DFT results

Sr₆Ca₂YO₉(01-16) (P-3m1, trigonal) by r2SCAN+rVV10 -> work function 2.50 eV